compound, symmetry, system, theory, remark, result
trigonal ScHf2N3, P-3m1, -, DFT (PBEsol), -, electronic density of states near the Fermi level (within about 0.4 eV) 0.268 states/eV per atom
tetragonal Sc5Se4, I4/m, "Te substitutional on Se (TeSe), 1 in 12", r2SCAN meta-GGA, -, electronic density of states near the Fermi level (within about 0.4 eV) 0.819 states/eV per atom
Mo3ReSe8, Imm2, "As substituting for Se (site 4 of 4), 1 in 16", GFN1-xTB (tight binding), doubtful: it relaxed to a cell whose proportions differ from the given one's by over 8%, electronic density of states near the Fermi level (within about 0.4 eV) 0.233 states/eV per atom
Ti4Nb3Pd, Pmmm, "neutral Nb vacancy (14-fold site), 32-atom cell", HSE06 hybrid DFT, -, electronic density of states near the Fermi level (within about 0.4 eV) 1.076 states/eV per atom
Mg4Zr4Pd3AuIn4, P-43m, -, DFT (PBEsol), doubtful, electronic density of states near the Fermi level (within about 0.4 eV) 0.419 states/eV per atom
MgScAu4Zn2, R-3m, "neutral Au-on-Mg antisite, 32-atom cell", DFT (PBEsol), -, electronic density of states near the Fermi level (within about 0.4 eV) 0.358 states/eV per atom
trigonal TiSn3NbS10, P3m1, "neutral Ti on the Sn site (TiSn) (site 2 of 3), 45-atom cell", rVV10, -, electronic density of states near the Fermi level (within about 0.4 eV) 0.282 states/eV per atom
tetragonal Zr4Ag, I4/mmm, "Au substitutional on Ag (AuAg), 1 in 5", r2SCAN+SOC, -, electronic density of states near the Fermi level (within about 0.4 eV) 0.957 states/eV per atom
tetragonal Zr2PtGa2, P4/mbm, "Nb substitutional on Zr (NbZr), 1 in 12", HSE06 hybrid DFT, -, electronic density of states near the Fermi level (within about 0.4 eV) 0.265 states/eV per atom
rhombohedral CuNi2TeO6, R3, "neutral Ni on the Te site (NiTe), 40-atom cell", DFT (PBEsol), -, electronic density of states near the Fermi level (within about 0.4 eV) 0.538 states/eV per atom; spin polarization P close to the Fermi level -44.64 %; M_tot per cell 5.988 Bohr magnetons; largest single-site spin moment (m_max) 1.394 Bohr magnetons
orthorhombic ZrGaAl, Pnma, "neutral Zr self-interstitial (Zr(i)), 24-atom cell", MS1, -, electronic density of states near the Fermi level (within about 0.4 eV) 0.431 states/eV per atom
tetragonal yttrium dicarbide, I4/mmm, -, r2SCAN+D3(BJ), -, electronic density of states near the Fermi level (within about 0.4 eV) 0.246 states/eV per atom
TaVNi6, Pmm2, -, DFT (PBEsol), -, electronic density of states near the Fermi level (within about 0.4 eV) 0.756 states/eV per atom
monoclinic Ta4Nb4AsP7, Cm, -, MS-PBEl, -, electronic density of states near the Fermi level (within about 0.4 eV) 0.195 states/eV per atom
trigonal CV2, P-3m1, -, optB88-vdW, -, electronic density of states near the Fermi level (within about 0.4 eV) 0.652 states/eV per atom
rhombohedral CaPdCuZn, R3m, "La substitutional on Ca (LaCa), 1 in 8", r2SCAN meta-GGA, -, electronic density of states near the Fermi level (within about 0.4 eV) 0.401 states/eV per atom